Computed values

Sn5GeSi4C2 (Cm, no. 8) by PBEsol (remark: without LO-TO splitting) -> top optical phonon 782 cm⁻¹
ScSb2Se2S2Br (C2/m, no. 12), uniaxial strain ∥ [010]: -2% by SevenNet-0+D3(BJ) (machine-learned potential) (remark: without LO-TO splitting) -> top optical phonon 288 cm⁻¹